GaN, V_N-Cd_Ga complex, q = +2 | DFT (r2SCAN) | Bader charge of Ga (one atom 3.8 Å from the defect's centre) 1.62 e | Bader charge of Ga (mean over 2 atoms 4.0 Å from the defect's centre) 1.62 e | Bader charge of N (mean over 2 atoms 4.0 Å from the defect's centre) -1.59 e